First-principles data

We ran r²SCAN on an extra Ir atom in porous organosilicate glass (SiCOH) with two methyl groups to three Si (charge -1, mean over cells' lowest sites) (remark: the glass is a bond-switching model) and found that its Bader effective charge of Ir, positive for electron loss is -0.57 e and its total spin magnetic moment is 0.0 Bohr magnetons. When a surface Ir atom (bonded to 9 Ir, and to O of the adsorbate; 0.1 Å above the adsorbate-free surface's top heavy atom; one of 5 alike) beside the adsorbed product of the step RuO4 → RuO3* + O* on pristine Ir(111) (coverage 0.98 per nm²) is calculated with r2SCAN on r2SCAN+rVV10 geometries (remark: the product may have lower forms), the Bader effective charge of iridium in the ground state is 0.19 e, the Bader charge on core-ionised Ir, counting the hole's positive charge is 0.03 e and the difference between the highest and lowest initial-state Ir 4f7/2 shifts of like atoms is 0.27 eV. When Os-site Ir (Ir_Os) in OsAl intermetallic (Pm-3m, No. 221) is calculated with r²SCAN, the QTAIM atomic charge q(Ir) is -2.34 e, the magnetic moment on the Ir atom is 0 Bohr magnetons, the Ω_rel is -0.2 Å³, the closest Ir-Al contact is 2.60 Å and the closest Ir-Os contact is 3.00 Å. When an extra Ir atom in amorphous La2O3 (charge +1, mean over cells) is calculated with r²SCAN (remark: a learned potential made the glass), the Bader charge of iridium (Ir) at the saddle point of the diffusion hop is 0.35 e, the total magnetisation at the diffusion saddle point is 0.7 Bohr magnetons, the NN distance of Ir (migration transition state, TS) is 2.02 Å and the E_strain(TS) of the amorphous host, migration is 1.08 eV. When vacancy-mediated migration of Ir in niobium metal (Im-3m, No. 229) (on Nb's site, paired with a vacancy of Nb) is calculated with r²SCAN, the iridium Bader net charge in the minimum-energy state is -2.04 e, the m_Ir, lowest-energy state is 0 Bohr magnetons, the relaxation volume in the lowest-energy state is -13.3 Å³ and the nearest iridium-niobium separation in the lowest-energy state is 2.79 Å.